DFT results

Cleavage on the (11-20) plane of LiNbO3 (R3c) (LiNbO3-type structure, a corrugated cut whose sides interlock by 0.73 Å, with O outermost on both sides) was studied in r2SCAN (remark: this cut was chosen for its relaxed work, and a flat one may break fewer bonds), where its decohesion energy without relaxation at a separation of 1.4 Å beyond the equilibrium interplanar spacing equals 2.893 J/m^2, its decohesion energy without relaxation at a separation of 1.9 Å beyond the equilibrium interplanar spacing equals 3.477 J/m^2, its decohesion energy without relaxation at a separation of 2.6 Å beyond the equilibrium interplanar spacing equals 3.848 J/m^2, its decohesion energy without relaxation at a separation of 3.6 Å beyond the equilibrium interplanar spacing equals 4.012 J/m^2 and its unrelaxed W_sep at large separation equals 4.061 J/m^2.